DFT results

SevenNet-0 (machine-learned potential) run on C49 zirconium disilicide, neutral zirconium vacancy, 54-atom host supercell, Si-rich regime finished: formation energy = 1.69 eV